Calculated properties

substitutional C on an O site with added H near the amorphous HfO2/amorphous InGaZnO4 interface (within non-crystalline InGaZnO4, 1.0 Å from interface no. 2) was studied in HSE (remark: one site in one model; a metastable level; the glass itself may hold the carrier; this method missed its lab check), where its thermodynamic charge-state transition energy (+2/+1) measured from the valence band top of amorphous InGaZnO4 equals 2.27 eV and its thermodynamic charge-state transition energy (0/-1) measured from the valence band top of amorphous InGaZnO4 equals 2.12 eV.
Within PBEsol on HSE06 geometries, a substitutional Zn impurity at the Sn site neighboring a H interstitial in rutile tin(IV) oxide [P42/mnm] (charge 0, spin 1/2, about C1 symmetry, nucleus: Sn with 6 O at 2.05 to 2.08 Å, 4.8 Å from the atom with the most spin) is found to have a ∫(ρ↑ − ρ↓) dV over the atom's Voronoi cell of 0.000 electrons.